Simulation summary

MgSn2O5 (Cmcm), Ce on Mg's site / r2SCAN with HSE06 band edges (remark: further charges may be stable) / unpaired electrons (charge +2): 0.00 / unpaired electrons (charge +1): 1
orthorhombic copper zinc germanium sulfide, point defect Sb_Ge / r2SCAN with HSE06 band edges / unpaired electrons (charge +1): 0.00 / unpaired electrons (charge 0): 1 / unpaired electrons (charge -1): 0.00
Sn5W8O22 (P63/m), point defect V_W, Wyckoff site 12i, x = 0.06, y = 0.22, z = 0.56 / r2SCAN with HSE06 band edges (remark: further charges may be stable) / unpaired electrons (charge +4): 0.00 / unpaired electrons (charge +2): 0.00 / unpaired electrons (charge 0): 0.00 / unpaired electrons (charge -1): 1 / unpaired electrons (charge -2): 0.00 / unpaired electrons (charge -4): 0.00
C19H13BrO3S (P-1), point defect N_O, Wyckoff site 2i, x = 0.28, y = 0.72, z = 0.01 / r2SCAN+rVV10 with HSE06 band edges / unpaired electrons (charge 0): 1 / unpaired electrons (charge -1): 0.00
CdSO4·H2O (P21/c), point defect Li_i / r2SCAN with HSE06 band edges (remark: further charges may be stable) / unpaired electrons (charge +1): 0.00 / unpaired electrons (charge 0): 1
pirquitasite (silver zinc tin sulfide) (I-4), point defect Ag_Zn / r2SCAN with HSE06 band edges (remark: further charges may be stable) / unpaired electrons (charge 0): 1 / unpaired electrons (charge -1): 0.00
Sr2ZnP2 (Ibam), Cr on Zn's site / r2SCAN+rVV10 with HSE06 band edges (remark: further charges may be stable) / unpaired electrons (charge +2): 2 / unpaired electrons (charge +1): 3 / unpaired electrons (charge 0): 4 / unpaired electrons (charge -1): 5
Ba2P2S6 (P21/c), Cl on S's site, site 4e at 0.14 0.21 0.96 / r2SCAN+rVV10 with HSE06 band edges / unpaired electrons (charge +1): 0.00 / unpaired electrons (charge 0): 1 / unpaired electrons (charge -1): 0.00
orthorhombic arsenic pentoxide, point defect As_i / r2SCAN with HSE06 band edges / unpaired electrons (charge +3): 0.00 / unpaired electrons (charge +2): 1 / unpaired electrons (charge +1): 0.00
walstromite (BaCa2Si3O9), point defect Co_Ca, Wyckoff site 2i, x = 0.27, y = 0.22, z = 0.49 / r2SCAN with HSE06 band edges / unpaired electrons (charge +2): 3 / unpaired electrons (charge +1): 4 / unpaired electrons (charge 0): 3 / unpaired electrons (charge -1): 2
Rb3Pr3P4S16 (P-1), Rb vacancy, site 2i at 0.11 0.19 0.25 / r2SCAN+rVV10 with HSE06 band edges (remark: further charges may be stable) / unpaired electrons (charge 0): 1 / unpaired electrons (charge -1): 0.00
Al2AsP (P-4m2), P on Al's site / r2SCAN with HSE06 band edges / unpaired electrons (charge +2): 0.00 / unpaired electrons (charge +1): 1 / unpaired electrons (charge 0): 0.00